antipolar ZrO<sub>2</sub> (orthorhombic, Pbca, No. 61) with site occupancies of 3.12% Gd (cation) and 1.56% F (anion), stress-free, Zr<sub>31</sub>GdO<sub>63</sub>F SQS supercell, one configuration by r²SCAN+rVV10 -> effective coordination number of gadolinium 7.0, mean bond length around Gd 2.281 Å, effective coordination number of zirconium 6.8, mean bond length around Zr 2.150 Å, effective coordination number of oxygen 3.4, mean bond length around O 2.150 Å
alpha-aluminum(III) oxide, Si–Si complex (SiAl–SiAl), net charge -2 e by DFT-r2SCAN (remark: such values missed their lab check) -> mean initial-state O 1s binding energy shift of 3 atoms at 1.8 Å from the defect centre, relative to the pristine crystal -0.22 eV, mean initial-state O 1s binding energy shift of 3 atoms at 2.4 Å from the defect centre, relative to the pristine crystal -0.45 eV, mean initial-state O 1s binding energy shift of 3 atoms at 3.4 Å from the defect centre, relative to the pristine crystal -2.18 eV, mean initial-state O 1s binding energy shift of 3 atoms at 4.2 Å from the defect centre, relative to the pristine crystal -0.70 eV
Si(111) capped by a monolayer of H, one on each topmost Si, etch step (*Si)3SiH + HF(g) + H2O(g) → (*Si)2SiHF + *SiH + H2O(g) (HF breaking the Si-Si back bond, with H2O as the proton's relay), 1.15 nm² surface cell by r²SCAN+rVV10 (remark: this method missed its lab check on barriers) -> intrinsic barrier from the adsorbed state 2.01 eV, ΔE<sub>TS</sub> (relative to the separated reactants) 1.33 eV, reverse activation energy from the adsorbed products 1.85 eV
V_O defect in the Pt(111)–m-HfO<sub>2</sub>(010)–Pt(111) sandwich, N = 9.4×10¹³ cm⁻², m-HfO<sub>2</sub> site coordinated to 3 Hf, 7.1 Å from the electrode's outermost plane at interface 1 by DFT-HSE06 (remark: one site in one model; includes a false magnetism of the electrode) -> defect charge state with E<sub>F</sub> aligned to the electrode Fermi level 2 e, defect-induced gain in Bader electrons of the electrode 0.82, shortest distance across the vacancy, Hf-Hf 3.66 Å
monoclinic hafnium(IV) oxide, N substituting for O (NO), at the O site with 3 Hf neighbors (average distance 2.08 Å), spin moment 1 μB in the +4 charge state and 0 μB in the +3 charge state, with the +4 charge state in a metastable structure by DFT-r2SCAN (remark: it has rearranged away from the named sites; one charge is never the lowest (negative U); this method missed its lab check) -> E(+3/+4) - E<sub>VBM</sub> 0.43 eV, E<sub>CBM</sub> - E(+3/+4) 4.15 eV
Cl adsorbed on clean AlN(10-10), coverage 2.2 nm⁻², reaction 1/2 Cl2(g) → Cl(surface), 0.93 nm² surface cell by RPBE//r²SCAN+rVV10 (remark: not checked against measurements) -> coverage-averaged reaction energy, 0 → this coverage -1.40 eV
Si<sub>0.5</sub>Ge<sub>0.5</sub>(100)-(2×1), one H per dimer atom, with 4.9 HCl nm⁻² adsorbed, 1.23 nm² surface cell by RPBE//r²SCAN+rVV10 (remark: a rebuilt layer, which a real surface needn't reach; one random arrangement of the alloy; r2SCAN+rVV10 missed its lab check on level shifts) -> shift of the vacuum level from the unmodified surface, relative to the potential deep in the slab 0.55 eV
hydroxylated α-cristobalite SiO<sub>2</sub>(101) (single silanols, 4.9 OH/nm²), surface O atom (bonded to H and Si, and to Ta of the adsorbate; donating an H bond to O; 0.1 Å below the adsorbate-free surface's top heavy atom) beside the adsorbed product of the step O-H* + TaCl5 → O-TaCl4* + HCl, surface coverage 0.61 nm⁻² by r²SCAN ΔSCF on r²SCAN+rVV10 geometries (remark: its lab check passed, but had no case like this; the product may have lower forms) -> binding energy E<sub>b</sub> of the oxygen 1s level with respect to the vacuum level of the surface without adsorbates (calibrated to one measured line) 539.33 eV, O 1s binding energy shift relative to the substrate peak 1.35 eV, initial-state contribution to the O 1s core-level shift relative to the substrate peak 1.39 eV, O 1s XPS shift due to final-state effects, measured from the substrate's own peak -0.04 eV